Calculated properties

Ni2Cu3Al3 (space group P-62m), Ga substituting for Al, 1 in 9 by PBEsol → DOS near EF (about ±0.4 eV) 0.296 states/eV per atom
orthorhombic Cu1 Mn1 Zr6 (space group Cmmm) by vdW-DF3-opt2 → DOS near EF (about ±0.4 eV) 1.050 states/eV per atom